crystal; system; functional; remark; result
amorphous indium-zinc oxide (2:1 In:Zn); O atom (bonded to 2 In and 2 Zn at 1.96 to 2.30 Å), quenched, defect-free, sample ID 8; LAK on r2SCAN geometries; "such values missed their lab check; a learned potential made the glass"; quadrupole coupling C_Q of ¹⁷O 1.76 MHz
vitreous Hf2Si2O5N2; reaction Si-O + HCl → Si-Cl + H-O of one molecule with one Si-O bond, one site chosen for a low-lying TS, bond length 1.58 Å, attacked Si neighbors: 4 O, leaving O neighbors: 1 Si + 1 Hf, Si–O–Hf angle: 139°; PBE0-D3(BJ) on r2SCAN+rVV10 geometries; "a learned potential made the glass; the molecule splits at another bond first; the attacked bond doesn't fully break"; calculated gap of the cell at Γ (in the product) 4.99 eV
pseudomorphic Al0.25Ga0.75N layer on a GaN(0001) substrate; "Ga atom (bonded to 4 N at 1.89 to 2.33 Å and 1 H at 1.94 Å; bonded to the added H; 4.3 Å into the Al0.25Ga0.75N from the interface at the N face (000-1) of GaN) at interstitial H (charge +1; 2.3 Å into the Al0.25Ga0.75N from the interface at the N face (000-1) of GaN) in a stack"; HSE06 ΔSCF; "atoms' shifts narrowly missed their lab check; one small model of the interface; the alloy is an ordered stand-in; includes this model's interface dipole"; core-level Ga 2p binding-energy shift (relative to the mean line inside the GaN without the defect) 1.20 eV
low-cristobalite SiO2(101) (single-silanol coverage: 4.9 nm⁻²); "gain peak (mostly the O-H stretch of OH bonded to Hf; the higher in wavenumber of 2 such) in the infrared difference spectrum (after less before, reacting groups only, field normal to the surface, 20 cm-1 line width) of the step O-HfCl(OH)2* + H2O → O-Hf(OH)3* + HCl (earlier: HfCl4 binds at O-H and loses Cl as HCl, then H2O replaces the grafted group's Cl with OH, releasing HCl (twice)), cell area 1.6 nm²"; r2SCAN+rVV10; "not checked against measurements; the product may have lower forms"; infrared intensity gained (per cell, as that of one line of the same height) 100 km/mol
(100) silicon with a 2×1 dimer reconstruction and every dimer atom singly H-terminated; "etch step (*Si)2(*SiH)SiF + HF(g) + H2O(g) → (*Si)(*SiH)SiF2 + *SiH + H2O(g) (HF breaking the Si-Si back bond, with H2O as the proton's relay; doped with As; As in place of a subsurface Si, two bonds from the site), 1.18 nm² surface cell"; rev-vdW-DF2//r2SCAN+rVV10; "not checked against measurements; a state is metallic, and so sensitive to the k-mesh"; "co-adsorption energy of both molecules before reaction (negative if bound) -0.88 eV; reaction energy (from the separated reactants to the separated products, at the best site found) -0.68 eV"
4H-carborundum; Ga-Ti pair (Ga_{Si}–Ti_{Si}), 4H polytype, charge 0, spin 1/2, on the hexagonal site of Si and the quasi-cubic site of Si, about Cs symmetry, nucleus: C with 3 Si at 1.85 to 1.88 Å and 1 Ga at 2.02 Å, with the most spin, mean of 2 alike; r2SCAN on HSE06 geometries; "probably depends on the cell's size; in a test radical the isotropic part was over 25% off the all-electron value"; "isotropic ¹³C hyperfine coupling a 18.7 MHz; axial ¹³C hyperfine coupling b (A∥ = a + 2b) 13.5 MHz"
h-boron nitride; Mg-for-B substitution, at the measured lattice, charge 0, spin 1/2, about C1 symmetry, nucleus: B with 3 N at 1.41 to 1.47 Å, 3.97 Å from the atom with the most spin; DD-PBE0 on HSE06 geometries; -; "isotropic ¹¹B hyperfine coupling a 3.32 MHz; axial ¹¹B hyperfine coupling b (A∥ = a + 2b) 2.50 MHz; quadrupole coupling eQVzz/h of ¹¹B 3.66 MHz; net spin on the atom (in its Voronoi cell) 0.006 electrons"
amorphous In-Ga-Zn-O (In:Ga:Zn = 2:1:2); "O atom (bonded to 2 In and 2 Zn; 3.50 Å from the defect) at interstitial H (charge +1; as a hydroxyl; nearest metals Zn at 2.5 Å, Zn at 2.6 Å, In at 2.8 Å, In at 2.8 Å and In at 3.2 Å)"; r²SCAN; "not checked against measurements; a learned potential made the glass; includes a lasting rearrangement of the glass; without the cell's charged background, about 0.2 eV higher per unit of positive charge; with the core hole its sign may differ"; "initial-state O 1s binding-energy shift (relative to its element's mean in the defect-free film) 0.11 eV; initial-state O 1s binding-energy shift (relative to the same atom without the defect) 0.49 eV"
gas-phase oxidative addition of CH3CH2I at Ir(C2H4)(acac) to form Ir(C2H4)(C2H5)(acac)I; acac: acetylacetonate; ωB97X-D3(BJ); -; "Hirshfeld charge on the Ir in the first reactant 0.18 e; C-I distance (reacting bond in the second reactant) 2.13 Å; C-I Mayer bond order (reacting bond in the second reactant) 1.03; Hirshfeld charge on the C at the reaction site in the second reactant -0.08 e"
amorphous gallium-zinc oxide (1:1 Ga:Zn); "O atom (bonded to 2 Ga and 1 Zn; 3.61 Å from the defect) at interstitial H (charge -1; as H on metal; nearest metals Zn at 1.6 Å, Zn at 1.8 Å, Ga at 2.8 Å, Zn at 2.9 Å and Zn at 2.9 Å)"; r²SCAN; "not checked against measurements; a learned potential made the glass; usually not the lowest form at this charge; without the cell's charged background, about 0.2 eV higher per unit of positive charge; with the core hole its sign may differ"; "initial-state O 1s binding-energy shift (relative to its element's mean in the defect-free film) -0.57 eV; initial-state O 1s binding-energy shift (relative to the same atom without the defect) -0.05 eV"
Al–Cp bond cleavage in adsorbed Al(CH3CH(CH2)CH3)(Cp) that leaves both Al(CH3CH(CH2)CH3) and Cp bound to Al/Ru-terminated RuAl(110); -; rev-vdW-DF2; "this method puts whole depositions too far uphill; an adsorbate's ring lies on the surface, and has nearly left its metal"; reaction energy (each species adsorbed separately) -0.41 eV
Sb substituting for Si at the coincidence interface of Pnma NiSi(010) with Ta-terminated WC-type TaN(0001); one solute atom per 1.42 nm², matched at 5:19 surface cells, rotated by 7.4°, TaN strained by 3.5% and -3%; r²SCAN; "not checked against measurements; an idealized interface, with no sites tried inside the TaN; the host has moments that may be an artifact; the conductor would break within itself first"; free-surface segregation energy from a substitutional site in bulk NiSi (negative if bound) (solute on the NiSi fracture surface) -2.23 eV